Calculated properties

gas-phase dissociative ionization e⁻ + Sc(OEt)3 → Sc(OEt)2 + OEt⁺ (rearranged) + 2 e⁻ / r2SCAN-D4//ωB97X-D3(BJ) (remark: not checked against measurements) / thermodynamic energy threshold E_thr at 0 K: 11.09 eV